hafnium niobium nitride HfNbN2 (space group No. 164) / GGA-PBE (remark: doubtful) / density of states N(E) averaged over approximately EF ± 0.2 eV 0.276 states/eV per atom
L12 Pt3Cu, under +1.2% shear between [110] and [001] / LDA / density of states N(E) averaged over approximately EF ± 0.2 eV 0.773 states/eV per atom / ΔE vs. the undeformed cell 0.777 meV atom⁻¹
Ti2V2Si3Pd (space group No. 6), +1% strain applied along the [001] axis / GGA-PBE / density of states N(E) averaged over approximately EF ± 0.2 eV 0.756 states/eV per atom / ΔE vs. the undeformed cell 0.480 meV atom⁻¹ / axial stress under uniaxial loading (tensile positive) 1.113 GPa
Ge2Ga2Te5 (space group No. 8) / GGA-PBE / density of states N(E) averaged over approximately EF ± 0.2 eV 0.311 states/eV per atom
Hf-Nb compound Hf2Nb (space group No. 164), at a pressure of 1 GPa / GGA-PBE / density of states N(E) averaged over approximately EF ± 0.2 eV 0.965 states/eV per atom
L10 NiFe (space group P4/mmm) / GGA-PBEsol / density of states N(E) averaged over approximately EF ± 0.2 eV 0.640 states/eV per atom / average vF 4.585 10⁵ m/s / spin polarization ratio near the Fermi energy -30.36 % / largest local magnetic moment (spin contribution) 2.533 μ_B / ΔE relative to the CuPt-type structure -69.30 meV atom⁻¹ [experiment: Fe0.5Ni0.5 (alloy, Fm-3m): ordered moment = 2.6 μB (for Fe, neutron diffraction and magnetometry)]
strontium hafnium niobium oxide Sr2HfNbO6 (space group No. 123) / r2SCAN+rVV10 / density of states N(E) averaged over approximately EF ± 0.2 eV 0.239 states/eV per atom
strontium manganese vanadium oxide Sr2MnVO6 (space group No. 225) / TPSS (remark: doubtful) / density of states N(E) averaged over approximately EF ± 0.2 eV 0.189 states/eV per atom / spin polarization ratio near the Fermi energy -90.90 % / largest local magnetic moment (spin contribution) 2.255 μ_B
tantalum diselenide (TaSe2), 2D sheet / GGA-PBEsol / density of states N(E) averaged over approximately EF ± 0.2 eV 0.605 states/eV per atom / average two-dimensional elastic modulus E2D 80.35 N/m
molybdenum phosphide (MoP) (space group No. 187) / revPBE / density of states N(E) averaged over approximately EF ± 0.2 eV 0.411 states/eV per atom / average vF 5.928 10⁵ m/s
FeB-type lanthanum monosilicide / GGA-PBE / density of states N(E) averaged over approximately EF ± 0.2 eV 0.907 states/eV per atom
Heusler AlRu2Ti (space group No. 225) / LDA / density of states N(E) averaged over approximately EF ± 0.2 eV 0.859 states/eV per atom / average vF 3.473 10⁵ m/s